Simulation summary

## amorphous-phase CaMgSi2O6, reaction Ca-O + NH3 → Ca-NH2 + H-O of one molecule with one Ca-O bond, at one 2.36 Å bond picked as typical, with the attacked Ca bonded to 6 O, and the leaving O to 1 Si, 1 Mg and 1 Ca at angles of 104° and 129° to the bond, before the molecule comes
r²SCAN+rVV10 results
remark: a learned potential made the glass
net Bader charge of the calcium atom under attack: 1.66 e
q_Bader(leaving O): -1.61 e